Calculated properties

With r²SCAN+rVV10, we obtain for LuAgTe2 (R-3m) a static dielectric constant κ of 23.7.
With DFT (r2SCAN), we obtain for Li3H2F (Cmc21) a static dielectric constant κ of 5.5.
With DFT (r2SCAN), we obtain for defect chalcopyrite HgGa2Se4 a static dielectric constant κ of 12.5.
With r²SCAN+rVV10, we obtain for Cd2ZrF8·6H2O (C2/c) a static dielectric constant κ of 6.1.
With DFT (r2SCAN), we obtain for Li2(BF4)F (I41/amd) a static dielectric constant κ of 5.3.
With r²SCAN+rVV10, we obtain for Nowotny–Juza LiMgAs a static dielectric constant κ of 11.1.
Calculations on CdHSI (Pmn21) with DFT (r2SCAN) yield a static dielectric constant κ of 13.1.
Calculations on TeO2 (Fdd2) with hybrid DFT (HSE06) yield a static dielectric constant κ of 16.6. Experimentally, TeO2 (P41212) has a static permittivity of 23.44 (single crystal).
Calculations on alpha-HfF4 with DFT (r2SCAN) yield a static dielectric constant κ of 9.6.
With DFT (r2SCAN), we obtain for Ba2PdTiO6 (Fm-3m) a static dielectric constant κ of 110.9.
With DFT (r2SCAN), we obtain for MgB4 (Pnma) a static dielectric constant κ of 22.0.
With hybrid DFT (HSE06), we obtain for cubic perovskite CsCaF3 (Pm-3m) a static dielectric constant κ of 8.7.
With r²SCAN+rVV10, we obtain for Ba2ZrSe4 (I4/mmm) a static dielectric constant κ of 49.2.
Calculations on Rb3LuGe3O9 (P1) with DFT (r2SCAN) yield a static dielectric constant κ of 9.3.
With r²SCAN+rVV10, we obtain for BaI2 (P-62m) a static dielectric constant κ of 11.2.
With DFT (r2SCAN), we obtain for Ca(N3)2 (Ccce) a static dielectric constant κ of 9.1.